MoS2 (space group P63/mmc), 2H polytype, in shear on (10-10) along [-12-10], other stresses relaxed / r²SCAN+rVV10 (remark: past the first instability in r2SCAN+rVV10) / interatomic distance of the most elongated Mo-S neighbor pair at 17.5% applied shear strain 2.472 Å / interatomic distance of the most elongated Mo-S neighbor pair at 21% applied shear strain 2.483 Å / interatomic distance of the most elongated Mo-S neighbor pair at 24.5% applied shear strain 2.492 Å